The 60 Zn atoms in amorphous indium-zinc oxide (1:5 In:Zn) (defect-free, quenched sample 2) was studied in r2SCAN (remark: not checked against measurements; a learned potential made the glass), where its initial-state σ(ΔE$_B$) of Zn 1s across atoms equals 0.30 eV, its minimum initial-state Zn 1s binding energy shift relative to the mean equals -0.60 eV and its most positive initial-state Zn 1s chemical shift from the average binding energy of these zinc atoms equals 1.03 eV. Within r2SCAN, the 24 Zn atoms in a-InGaZnO (In:Ga:Zn = 4:2:3) (defect-free, quenched sample 2) (remark: not checked against measurements; a learned potential made the glass) is found to have an initial-state σ(ΔE$_B$) of Zn 1s across atoms of 0.29 eV, a minimum initial-state Zn 1s binding energy shift relative to the mean of -0.73 eV and a most positive initial-state Zn 1s chemical shift from the average binding energy of these zinc atoms of 0.53 eV. Within r2SCAN, the 14 Zn atoms in a-InGaZnO (In:Ga:Zn = 3:1:1) (defect-free, quenched sample 4) (remark: not checked against measurements; a learned potential made the glass) is found to have an initial-state σ(ΔE$_B$) of Zn 1s across atoms of 0.19 eV, a minimum initial-state Zn 1s binding energy shift relative to the mean of -0.32 eV and a most positive initial-state Zn 1s chemical shift from the average binding energy of these zinc atoms of 0.46 eV. Within r2SCAN, the 24 Zn atoms in a-InGaZnO (In:Ga:Zn = 3:1:2) (defect-free, quenched sample 1) (remark: not checked against measurements; a learned potential made the glass) is found to have an initial-state σ(ΔE$_B$) of Zn 1s across atoms of 0.26 eV, a minimum initial-state Zn 1s binding energy shift relative to the mean of -0.46 eV and a most positive initial-state Zn 1s chemical shift from the average binding energy of these zinc atoms of 0.67 eV.